Q: What does LAK on r2SCAN geometries give for a metal with a share of the trapped electrons at interstitial H (charge -1; with two electrons trapped on metals) in a-InGaZnO4 (cooling rate 270 K/ps) (remark: such values missed their lab check, which had only other elements; a learned potential made the glass; some sites may ionize in a larger cell; some sites aren't minima in HSE06; some sites include a lasting rearrangement of the glass; most sites are probably less stable than at charge +1)?
A: The size of the quadrupole coupling C_Q of ¹¹⁵In (mean over the 4 sites where it's bonded to 5 O) is 249 MHz.